Computed values

We ran r²SCAN on Cl on O's site in monoclinic ZrO2 [P21/c] (charge -1, on the O site with 3 Zr at 2.05 to 2.16 Å) (remark: such values missed their lab check, which had only other elements) and found that its initial-state Zr 3d BE shift vs. pristine bulk (one atom, 4.0 Å from defect center) is -0.24 eV, its initial-state Zr 3d BE shift vs. pristine bulk (one atom, 4.6 Å from defect center) is -0.30 eV, its initial-state Zr 3d BE shift vs. pristine bulk (one atom, 5.2 Å from defect center) is -0.53 eV and its initial-state Zr 3d BE shift vs. pristine bulk (one atom, 5.3 Å from defect center) is -0.74 eV.